DFT results

amorphous In-Zn oxide (In:Zn = 5:1), In atom (bonded to 6 O; 3.99 Å from the defect) at an O vacancy with one H 4.1 Å away (charge +1; as H on metal; the missing O was bonded to 4 In; the metals nearest to the vacant site are In at 2.2 Å, In at 2.3 Å, In at 2.5 Å, In at 2.7 Å and Zn at 2.9 Å) by LAK on r2SCAN geometries (remark: such values missed their lab check, which had only other elements; a learned potential made the glass) => ¹¹⁵In NQCC (C_Q) -102 MHz
amorphous multicomponent oxide with In, Ga and Zn cations in a mole ratio of 4:1:1, In atom (bonded to 6 O at 2.17 to 2.26 Å), quenched sample no. 5, free of defects by HSE06 on r2SCAN geometries (remark: such values missed their lab check, which had only other elements; a learned potential made the glass) => ¹¹⁵In NQCC (C_Q) 84 MHz
amorphous InGaO_x (In/Ga = 3/1), In atom (bonded to 5 O and 2 H; to 6 O without the defect; 2.31 Å from the defect) at an O vacancy holding two H (charge 0; as two H on metals; the missing O was bonded to 2 In and 2 Ga; nearest metals Ga at 1.8 Å, In at 2.3 Å, Ga at 2.5 Å, In at 2.6 Å and Ga at 3.5 Å) by DFT (r2SCAN) (remark: such values missed their lab check, which had only other elements; a learned potential made the glass) => ¹¹⁵In NQCC (C_Q) -224 MHz, EFG asymmetry parameter η 0.82
amorphous multicomponent oxide with In, Ga and Zn cations in a mole ratio of 3:2:1, In atom (bonded to 6 O; 3.58 Å from the defect) at an O vacancy (charge +2; the missing O was bonded to 1 In, 2 Ga and 1 Zn; nearest metals Zn at 2.4 Å, Ga at 2.5 Å, In at 2.8 Å, Ga at 2.9 Å and Ga at 3.5 Å) by LAK on r2SCAN geometries (remark: such values missed their lab check, which had only other elements; a learned potential made the glass) => ¹¹⁵In NQCC (C_Q) 201 MHz